Calculated properties

| Compound | Symmetry | Case | Method | Remark | Result |
|---|---|---|---|---|---|
| HfO$_{2}$ (hafnium oxide) | Pca2$_{1}$, No. 29 | (100) surface plane, t$_{film}$ = 5.2 Å | r2SCAN | doubtful: it includes the strain energy of another functional's geometry | surface energy 1.47 J/m^2 |
| CaBe$_{2}$P$_{2}$ | C2/m, No. 12 | - | HSE06@PBE | - | calculated bandgap 1.48 eV |
| TiGeSi | F222, No. 22 | (110) surface plane, t$_{film}$ = 4.2 Å | r2SCAN | - | surface energy 1.70 J/m^2 |
| 1T-hafnium disulfide | P$\bar{3}$m1, No. 164 | nanosheet, 1-layer slab | PBE+rVV10L | - | ionization potential 6.39 eV |